First-principles data

rev-vdW-DF2 predicts that the band of the O-H stretch of hydrogen-bonded OH bonded to Hf and Si (one mode per cell) at the reacting site before the step O-HfCl3* + tBuOH → O-HfCl2(OtBu)* + HCl (earlier: HfCl4 binds at O-H and loses Cl as HCl) on Q³ α-cristobalite SiO₂(101) surface (4.9 SiOH nm⁻²) (slab model with a cell area of 1.6 nm²) (remark: such values missed their lab check in r2SCAN+rVV10) has a wave number (harmonic) of 3392 cm⁻¹.

HSE06-D3(BJ)//r²SCAN+rVV10 gives the reaction Al* + 3 F* + PMe3(g) → Al vacancy + AlF3(PMe3)(g) at a top Al atom (originally bonded to 6 F) on α-AlF₃(01-12), six-coordinated site (in-plane supercell area: 1.92 nm2) (remark: not checked against measurements) a ΔE_rxn per atom removed (overall reaction) of 3.63 eV.

DD-PBE0 on HSE06 geometries gives the phosphorus–phosphorus complex (PSi–PSi) in Si₂N₂O (disilicon dinitride oxide) in Cmc2₁, orthorhombic (charge state -1, total spin 1/2, approximate point group C1) (remark: this charge is never the stable one) a N↑ − N↓ summed over all N atoms of 0.12 electrons, a N↑ − N↓ summed over all O atoms of 0.14 electrons, a N↑ − N↓ summed over all P atoms of 0.69 electrons and a N↑ − N↓ summed over all Si atoms of 0.05 electrons.

TASK on r²SCAN geometries predicts that In_Cd-doped wurtzite CdS (P63mc, 1.39% of Cd sites, 2.8×10²⁰ cm⁻³) (ordered neutral dopants, r2SCAN+rVV10 lattice parameters of the pristine host, spin-orbit coupling neglected) (remark: not checked against measurements) has a n/N_D of 1.

ωB97M-V//r²SCAN+rVV10 gives the reaction O-SnCl3* + H2O → O-SnCl2(OH)* + HCl (co-reactant's ligand exchange; following O-H* + SnCl4 → O-SnCl3* + HCl; the grafted Sn is bonded to one O and two OH of the surface) on β-Ga₂O₃(010), hydroxylated, terminal OH 5.8 nm⁻², bridging OH 5.8 nm⁻² (1.37 nm² simulation cell) (remark: r2SCAN+rVV10 missed its lab check on barriers; a higher saddle may lie on the way; the barrier may be largely the molecule's release from another site; the products lie above the transition state; the saddle covers only part of the step) an activation barrier from the adsorbed state of 1.23 eV, a transition state energy with respect to the isolated reactants of 0.35 eV and an overall energy barrier including desorption (largest rise from any state to a later one) of 1.51 eV.

PBEsol on HSE06 geometries predicts that the scandium–tin complex (ScHf–SnHf) in monoclinic hafnium oxide in P2₁/c, monoclinic (charge 0, spin 1/2, about C1 symmetry, nucleus: Hf with 7 O at 2.04 to 2.23 Å, 2.23 Å from the atom with the most spin) has a N↑ − N↓ in the atom's Voronoi cell of -0.009 electrons.

HSE06 gives the calcium–manganese complex (CaGa–MnGa) in wurtzite gallium nitride in P6₃mc, hexagonal (charge 0, spin 3/2, about Cs symmetry, nucleus: Ga with 4 N at 1.93 to 1.95 Å, 3.23 Å from the atom with the most spin, mean of 2 alike) a N↑ − N↓ in the atom's Voronoi cell of 0.013 electrons, a s-orbital spin population in the atom's PAW sphere of 0.003 electrons, a p contribution to the site's PAW-sphere spin magnetisation of 0.007 electrons and a N_d↑ − N_d↓ in the atom's PAW sphere of 0.003 electrons.

RPBE//rev-vdW-DF2 predicts that AlCl₃ adsorbed on (110)-oriented, Al/Co-terminated CoAl after prior adsorption of 3.3 CH₂CHCH₂ per nm² (periodic surface cell of 0.91 square nanometres) (remark: the same calculation in rev-vdW-DF2 missed its lab check on clean surfaces) has an adsorbate binding energy (negative = attractive) of -0.64 eV.

PBEsol on rescaled r²SCAN geometries gives an isolated 0.61 nm thick (110) slab of AlMo₃ in Pm-3n, cubic (7-atomic-layer slab, both surfaces Mo-terminated, unrelaxed spacing of 0.87 Å to the subsurface Al layer, T = 300 K, transport along [001]) (remark: not checked against measurements; functionals differ widely on its moments) a ballistic Landauer conductance per width of 8.60 G₀/nm, a ballistic conductance per unit cross-sectional area of 1.10 ×10¹⁵ S/m², a ballistic G/A as a fraction of the bulk value of 1.97 and an electrical conductivity normalized to the bulk value for the same constant relaxation time of 1.40.

r²SCAN+rVV10 predicts that HNMe2 adsorbed on Ge(111), with one H on each top Ge atom (adsorbed as the whole molecule, 0.80 per square nanometre) has a Q_Bader(adsorbate), net of 0.00 e and a VL shift upon adsorption of -0.28 eV.

optB88-vdW//rev-vdW-DF2 predicts that the reaction AlH3(N(CH3)3)* → AlH2(N(CH3)3)* + H* on Al-terminated Al3Ti(110) precovered with 6.4 I per nm² (periodic surface cell of 1.4 square nanometres) (remark: the same calculation in rev-vdW-DF2 missed its lab check on clean surfaces' barriers; the layer has a lower arrangement that the search missed; it binds differently on the clean surface) has a ΔΔE_TS (covered − clean, each vs. gas phase) of 0.22 eV.

r2SCAN predicts that cleavage on the (11-21) plane of Si3N4 in P63/m (β-Si3N4-type structure, cut between atomic planes 0.52 Å apart, with Si outermost on both sides) has an unrelaxed E_sep (opening δ = 1.05 Å) of 5.806 J/m2, an unrelaxed E_sep (opening δ = 1.4 Å) of 7.323 J/m2, an unrelaxed E_sep (opening δ = 1.9 Å) of 8.118 J/m2, an unrelaxed E_sep (opening δ = 2.6 Å) of 8.461 J/m2, an unrelaxed E_sep (opening δ = 3.6 Å) of 8.562 J/m2 and a rigid separation energy in the large-separation limit of 8.518 J/m2.

DD-PBE0 on HSE06 geometries gives the silver–fluorine complex (AgZn–FO) in zincite (zinc oxide) (charge +1, spin 1/2, about Cs symmetry, nucleus: O with 3 Zn at 1.98 to 1.99 Å and 1 Ag at 2.14 Å, 2.14 Å from the atom with the most spin) a Fermi contact hyperfine coupling a_iso of ¹⁷O of -52.9 MHz, an anisotropic part b of the ¹⁷O hyperfine interaction (A∥ = a_iso + 2b) of -38.7 MHz, a ¹⁷O quadrupolar coupling constant C_Q of -4.27 MHz and a N↑ − N↓ in the atom's Voronoi cell of 0.232 electrons.

RPBE//rev-vdW-DF2 gives O3 adsorbed on Rh(211) precovered with 1.7 hfac per nm² (1.78 nm² cell, hfac: hexafluoroacetylacetonate) (remark: the same calculation in rev-vdW-DF2 missed its lab check on clean surfaces; it may split as it lands; the layer has a lower arrangement that the search missed; the search may have missed a lower arrangement of the layer) an adsorbate binding energy (negative = attractive) of -2.31 eV.

RPBE on rescaled rev-vdW-DF2 geometries gives outward diffusion of C at the TiN(100) surface (1.4 C atoms/nm², from its most stable site up to 2.15 Å deep to that on the surface) (remark: not checked against measurements; a host atom moved far off its site) a ZPE-uncorrected overall barrier of 0.91 eV.

RPBE at r²SCAN's lattice gives the nitrogen–yttrium complex (NO–YZr) in HfZrO₄ (HZO) in Pc, monoclinic (polar orthorhombic phase, Hf and Zr in alternate (001) planes, charge +2, at a 3-fold site of O, C1 symmetry, local vibrational mode: the only one) (remark: its lab check passed, but had no case like this; the structure may be metastable in r2SCAN) a wave number within the harmonic approximation of 913 cm⁻¹.